{"formula": "hexagonal Zr₂Fe₃Ga", "sg": "P6₃/mmc", "xc": "DFT (r2SCAN)", "net magnetization [Bohr magnetons per atom]": 0.0}
{"formula": "cubic ZrVF₆", "sg": "Fm3̄m", "xc": "DFT (r2SCAN)", "net magnetization [Bohr magnetons per atom]": 0.0}
{"formula": "monoclinic CaLaNiFeO₆", "sg": "Pc", "xc": "DFT (r2SCAN)", "net magnetization [Bohr magnetons per atom]": 0.5}
{"formula": "tetragonal Sc₄SbTe₄", "sg": "I4/m", "xc": "DFT (r2SCAN)", "net magnetization [Bohr magnetons per atom]": 0.0}
{"formula": "triclinic VSb₄O₁₂", "sg": "P1", "xc": "r2SCAN+U", "remark": "the magnetic order is undecided", "net magnetization [Bohr magnetons per atom]": 0.1}
{"formula": "monoclinic Pr₂NiRhO₆", "sg": "P2₁/c", "xc": "r2SCAN+U", "remark": "4f moments left out", "net magnetization [Bohr magnetons per atom]": 0.0}
{"formula": "rhombohedral MgNi₄O₈", "sg": "R3̄m", "xc": "r2SCANh", "net magnetization [Bohr magnetons per atom]": 0.0}
{"formula": "tetragonal LaBi₂O₄Cl", "sg": "P4/mmm", "xc": "DFT (r2SCAN)", "net magnetization [Bohr magnetons per atom]": 0.0}
{"formula": "monoclinic WMoO₄", "sg": "P2₁/c", "xc": "r2SCAN+U", "net magnetization [Bohr magnetons per atom]": 0.7}
{"formula": "TlCrO3", "sg": "Pnma", "xc": "hybrid DFT (HSE06)", "net magnetization [Bohr magnetons per atom]": 0.0}
{"formula": "tetragonal Li₂AgAsS₄", "sg": "I4̄2m", "xc": "DFT (r2SCAN)", "net magnetization [Bohr magnetons per atom]": 0.0}
{"formula": "tetragonal Nb₄FeP", "sg": "P4/nbm", "xc": "DFT (r2SCAN)", "net magnetization [Bohr magnetons per atom]": 0.0}
{"formula": "tetragonal ZnGa₂SiAs₄", "sg": "I4̄2m", "xc": "DFT (r2SCAN)", "net magnetization [Bohr magnetons per atom]": 0.0}
{"formula": "orthorhombic Sr₂Ga₂O₅", "sg": "Ima2", "xc": "DFT (r2SCAN)", "net magnetization [Bohr magnetons per atom]": 0.0}
{"formula": "cubic Sc₄Pt₇Ge₆", "sg": "Im3̄m", "xc": "DFT (r2SCAN)", "net magnetization [Bohr magnetons per atom]": 0.0}
{"formula": "spinel zinc indate", "xc": "DFT (r2SCAN)", "net magnetization [Bohr magnetons per atom]": 0.0}
{"formula": "cubic Y₃PbC", "sg": "Pm3̄m", "xc": "DFT (r2SCAN)", "net magnetization [Bohr magnetons per atom]": 0.0}
{"formula": "ZnAl2Te4", "sg": "I-4", "xc": "r2SCAN+rVV10", "net magnetization [Bohr magnetons per atom]": 0.0}
{"formula": "monoclinic lithium magnesium germanate", "sg": "Pc", "xc": "DFT (r2SCAN)", "net magnetization [Bohr magnetons per atom]": 0.0}
{"formula": "tetragonal Y₂Ru", "sg": "I4/mcm", "xc": "DFT (r2SCAN)", "net magnetization [Bohr magnetons per atom]": 0.0}
{"formula": "δ-NiIn", "sg": "Pm3̄m", "xc": "DFT (r2SCAN)", "net magnetization [Bohr magnetons per atom]": 0.0}
{"formula": "orthorhombic Li₃Pd₄Bi", "sg": "Pmma", "xc": "DFT (r2SCAN)", "net magnetization [Bohr magnetons per atom]": 0.0}
{"formula": "CaLa3Pt2", "sg": "Pmc21", "xc": "DFT (r2SCAN)", "net magnetization [Bohr magnetons per atom]": 0.0}
{"formula": "Y3Ni3Ga8", "sg": "Cm", "xc": "DFT (r2SCAN)", "net magnetization [Bohr magnetons per atom]": 0.0}
{"formula": "ThCr2Si2-type SrCo₂Si₂", "xc": "DFT-PBEsol", "net magnetization [Bohr magnetons per atom]": 0.0}
{"formula": "rhombohedral Na₂(BH₄)Br", "sg": "R3m", "xc": "DFT (r2SCAN)", "net magnetization [Bohr magnetons per atom]": 0.0}
{"formula": "tetragonal Y₂PbTe", "sg": "I4₁/amd", "xc": "r2SCAN+rVV10", "net magnetization [Bohr magnetons per atom]": 0.0}
{"formula": "orthorhombic Ta₃Al₂Si₄", "sg": "Fddd", "xc": "DFT (r2SCAN)", "net magnetization [Bohr magnetons per atom]": 0.0}
{"formula": "monoclinic Tc₂Si", "sg": "P2₁/m", "xc": "DFT (r2SCAN)", "net magnetization [Bohr magnetons per atom]": 0.0}
{"formula": "cubic Ti₆Rh₇Al₁₆", "sg": "Fm3̄m", "xc": "DFT (r2SCAN)", "remark": "the magnetic order is undecided", "net magnetization [Bohr magnetons per atom]": 0.0}
{"formula": "PrCrO4", "sg": "I41/amd", "xc": "hybrid DFT (HSE06)", "remark": "4f moments left out", "net magnetization [Bohr magnetons per atom]": 0.0}
{"formula": "monoclinic Ag₂MnSiSe₄", "sg": "Pc", "xc": "DFT (r2SCAN)", "net magnetization [Bohr magnetons per atom]": 0.0}